DFT results

Task: estimate the rSCAN result for SrNi$_{2}$Al$_{9}$ (P6/mmm, No. 191).
Answer: DOS within ~0.4 eV of E$_{F}$ 0.303 states/eV per atom

Q: What does PBEsol give for Sc$_{2}$Ru$_{6}$B (Fm$\bar{3}$m, No. 225)?
A: The DOS within ~0.4 eV of E$_{F}$ is 1.275 states/eV per atom.

Q: What does PBEsol give for CaNiAgGe (P4/nmm, No. 129)?
A: The DOS within ~0.4 eV of E$_{F}$ is 0.598 states/eV per atom.

Task: estimate the OFR2 result for a v$_{Mo}$[0] center in VMo (Fd$\bar{3}$m, No. 227) (periodic cell with 32 atoms).
Answer: DOS within ~0.4 eV of E$_{F}$ 1.021 states/eV per atom

Q: What does r²SCAN give for an O$_{i}$[0] center in ScZr$_{2}$InN (P4/mmm, No. 123) (periodic cell with 30 atoms)?
A: The DOS within ~0.4 eV of E$_{F}$ is 0.571 states/eV per atom.

Task: estimate the PBEsol result for Mn$_{3}$Ir$_{5}$ (Cmmm, No. 65) (remark: doubtful).
Answer: DOS within ~0.4 eV of E$_{F}$ 0.824 states/eV per atom, spin polarization P close to the Fermi level 30.67 % and maximum local spin moment 2.539 Bohr magnetons

Q: What does HSE06 give for CaC$_{6}$ (P6$_{3}$/mmc, No. 194)?
A: The DOS within ~0.4 eV of E$_{F}$ is 0.181 states/eV per atom.

Task: estimate the PBEsol result for a Mo$_{Ti}$ center in ZrTiTa$_{2}$N$_{4}$ (Pmm2, No. 25) (1 out of 4).
Answer: DOS within ~0.4 eV of E$_{F}$ 0.339 states/eV per atom

Q: What does r²SCAN give for HfCo$_{2}$NiSi$_{5}$ (P3m1, No. 156)?
A: The DOS within ~0.4 eV of E$_{F}$ is 0.351 states/eV per atom.

Task: estimate the HSEsol result for a Pt$_{Pd}$ center in A15 Ti$_{3}$Pd (1 out of 8).
Answer: DOS within ~0.4 eV of E$_{F}$ 0.852 states/eV per atom

Q: What does PBEsol+D3(BJ) give for Au3In3S3Te2Se (Cm)?
A: The DOS within ~0.4 eV of E$_{F}$ is 0.310 states/eV per atom.

Q: What does r²SCAN give for Na substituting for Ca in Ca2PdAu (P4/mmm) (1 in 16)?
A: The DOS within ~0.4 eV of E$_{F}$ is 0.400 states/eV per atom.

Q: What does HISS give for a P$_{B}$ center (7-fold site) in NiB$_{4}$ (R$\bar{3}$m, No. 166) (1 out of 52)?
A: The DOS within ~0.4 eV of E$_{F}$ is 0.100 states/eV per atom.

Q: What does SG4 give for Zn substituting for Ni (4-fold site) in Sr2PtNi3Ge4 (C222) (1 in 9)?
A: The DOS within ~0.4 eV of E$_{F}$ is 0.528 states/eV per atom.

Q: What does PBEsol give for a neutral S vacancy (next to 1 Co and 3 Ni) in FeCoNi4S8 (I-4m2) (28-atom cell)?
A: The DOS within ~0.4 eV of E$_{F}$ is 0.584 states/eV per atom.

Q: What does rSCAN give for Ru$_{11}$Rh$_{3}$ (P3m1, No. 156)?
A: The DOS within ~0.4 eV of E$_{F}$ is 0.927 states/eV per atom.

Q: What does HSE06 give for an As$_{i}$[0] center in YPtAs (P6$_{3}$/mmc, No. 194) (periodic cell with 36 atoms)?
A: The DOS within ~0.4 eV of E$_{F}$ is 0.171 states/eV per atom.

Q: What does optB88-vdW give for a neutral Pd vacancy in Sc3PdAg2 (P4/mmm) (24-atom cell)?
A: The DOS within ~0.4 eV of E$_{F}$ is 1.007 states/eV per atom.

Q: What does r2SCAN+D3(BJ) give for a V$_{S}$[0] center (site 3 of 4) in NbW$_{2}$MoS$_{8}$ (Pmm2, No. 25) (periodic cell with 24 atoms)?
A: The DOS within ~0.4 eV of E$_{F}$ is 0.168 states/eV per atom.

Q: What does PBEsol give for a Mn$_{Ge}$[0] center in Mn$_{2}$CuGe (P4/mmm, No. 123) (periodic cell with 32 atoms) (remark: doubtful)?
A: The DOS within ~0.4 eV of E$_{F}$ is 0.702 states/eV per atom, the spin polarization P close to the Fermi level is -12.64 %, the total magnetic moment per cell is 36.6 Bohr magnetons and the maximum local spin moment is 2.800 Bohr magnetons.

Q: What does HISS give for La2Cu3MnGe4 (C222)?
A: The DOS within ~0.4 eV of E$_{F}$ is 0.210 states/eV per atom, the spin polarization P close to the Fermi level is 18.30 % and the maximum local spin moment is 4.323 Bohr magnetons.

Q: What does r2SCAN+SOC give for Ba$_{3}$Pt$_{7}$Cu$_{2}$ (R$\bar{3}$m, No. 166)?
A: The DOS within ~0.4 eV of E$_{F}$ is 0.426 states/eV per atom.

Q: What does r²SCAN give for Co substituting for Pt in Nb2PtSi2 (C2/m) (1 in 6)?
A: The DOS within ~0.4 eV of E$_{F}$ is 0.399 states/eV per atom.

Task: estimate the GAM result for a V$_{W}$[0] center in WNi$_{2}$ (Immm, No. 71) (periodic cell with 27 atoms).
Answer: DOS within ~0.4 eV of E$_{F}$ 0.717 states/eV per atom

Q: What does PBEsol give for Sc3Hf2Ti3N8 (C2/m)?
A: The DOS within ~0.4 eV of E$_{F}$ is 0.330 states/eV per atom and the ΔE$_{mix}$ vs. R$\bar{3}$m Sc$_{3}$Hf$_{5}$N$_{8}$ and R$\bar{3}$m Sc$_{3}$Ti$_{5}$N$_{8}$ is 24.15 meV/atom.

Task: estimate the LDA result for a V$_{Ca}$[0] center in CaIn$_{6}$Sn (P4/mmm, No. 123) (periodic cell with 32 atoms) (remark: doubtful).
Answer: DOS within ~0.4 eV of E$_{F}$ 0.443 states/eV per atom

Q: What does r²SCAN give for a neutral Ga vacancy (site 2 of 4) in La2Au3Ga5 (P-4m2) (30-atom cell)?
A: The DOS within ~0.4 eV of E$_{F}$ is 0.453 states/eV per atom.

Task: estimate the WC result for Au$_{2}$Zn$_{2}$In (I4/mmm, No. 139).
Answer: DOS within ~0.4 eV of E$_{F}$ 0.315 states/eV per atom

Q: What does optB88-vdW give for SrRhAl$_{4}$Si$_{2}$ (P4/mmm, No. 123)?
A: The DOS within ~0.4 eV of E$_{F}$ is 0.242 states/eV per atom.

Q: What does LDA give for Ca$_{2}$Cu$_{3}$Ge (P6$_{3}$/mmc, No. 194)?
A: The DOS within ~0.4 eV of E$_{F}$ is 0.400 states/eV per atom.

Q: What does LDA give for a Ga$_{Ge}$ center (5-fold site) in Ca$_{2}$Zn$_{4}$AlGe$_{3}$ (P$\bar{4}$m2, No. 115) (1 out of 12)?
A: The DOS within ~0.4 eV of E$_{F}$ is 0.214 states/eV per atom.

Task: estimate the HSE06+D3(BJ) result for TaMo$_{3}$S$_{6}$Te$_{2}$ (Cm, No. 8).
Answer: DOS within ~0.4 eV of E$_{F}$ 0.196 states/eV per atom